Simulation summary

r2SCAN ΔSCF on HSE06 geometries gives a Si atom (bonded to 4 O at 1.62 to 1.64 Å; 5.4 Å from the defect's centre; 4.0 Å into the amorphous SiO2 from the interface) at interstitial H (charge +1; 4.7 Å into the amorphous SiO2 from the interface) in a stack of SiO2 on Si(001) under 1.5% biaxial tension (remark: atoms' shifts narrowly missed their lab check; one small model of the interface; the frozen core made Si's shifts 12% too large in test molecules; includes this model's interface dipole) a ΔBE(Si 2p) vs. the interior mean of defect-free Si of 5.12 eV.